MgCl2 (10-14), reaction Mg* + 2 Cl* + Hhfac(g) → Mg vacancy + MgCl(hfac)(g) + HCl(g) at a top Mg atom (originally bonded to 5 Cl), 1.56 nm² slab cell by RPBE//r2SCAN+rVV10 (remark: r2SCAN+rVV10 missed its lab check on which materials etch) -> overall reaction energy per atom removed 1.44 eV
clean Ru(0001), isopropoxodimethylaluminium adsorbed on a full inhibitor layer of (dimethylamino)trimethylsilane (bound by SiMe3(NMe2) → SiC5H14N* + ½ H2; 1.9 per nm²), in-plane cell area 1.57 nm² by r2SCAN+rVV10 (remark: not checked against measurements; the inhibitors move aside, over an unknown barrier) -> adsorption energy for molecular (undissociated) adsorption, negative if favorable -1.11 eV
the gas-phase dissociative ionization e⁻ + Ir(CO)(CNMe) → Ir(CNMe)⁺ + CO + 2 e⁻, CNMe: methyl isocyanide by r2SCAN-D4//ωB97X-D3(BJ) (remark: not checked against measurements) -> thermochemical reaction threshold ΔE(0 K) 10.01 eV
the gas-phase dissociative ionization e⁻ + MoO2MeCl → MoO2Me⁺ + Cl + 2 e⁻ by r2SCAN-D4//ωB97X-D3(BJ) (remark: not checked against measurements) -> thermochemical reaction threshold ΔE(0 K) 13.15 eV